Computed values

Crystal, Method, Remark, Result
tetragonal SnO2(100) with a full-Heusler Co2FeAl(110) overlayer, r2SCAN+rVV10 with HSE06 band edges, this method failed a lab check: a barrier's change between two metals on one substrate, electron barrier -0.354 eV; hole barrier 3.21 eV
CaSi on BeTe(001), r2SCAN with HSE06 band edges, this method failed a lab check: a barrier's change between two contacts on one III–V crystal; this method failed a lab check: a barrier's change between two nitrides or other such compounds on Si or Ge, electron barrier 1.44 eV; hole barrier 0.968 eV
hexagonal Ti(0001)/tetragonal NaMgAs(001), r2SCAN+rVV10, this method failed a lab check: work of separation, work of separation 0.749 J/m²
Fm-3m Co(110) on F-43m CuI(110), r2SCAN+rVV10, -, shortest distance across 2.46 Å; interface dipole 0.575 eV